When La3OZr [Pm-3m] is calculated with r2SCAN meta-GGA, the formation energy is -1.14 eV atom⁻¹.

We ran GGA-PBEsol on AgInZr2 [Pmmm] and found that its formation energy is -0.23 eV atom⁻¹.

We ran r2SCAN meta-GGA on MgLaCuGa2 [I-4m2] and found that its formation energy is -0.46 eV atom⁻¹.

We ran rVV10 on Br3INV [P-1] and found that its formation energy is -0.71 eV atom⁻¹.

When Au4La [I4/mmm] is calculated with vdW-DF-cx, the formation energy is -0.53 eV atom⁻¹.

When BaCaCu4Si4 [Cmmm] is calculated with MACE-MPA-0 (machine-learned potential), the formation energy is -0.31 eV atom⁻¹.

When CdHgSSe [R3m] is calculated with r2SCAN meta-GGA, the formation energy is -0.50 eV atom⁻¹.

When GeRu2Sb [Pmc21] is calculated with SOGGA11, the formation energy is -0.23 eV atom⁻¹.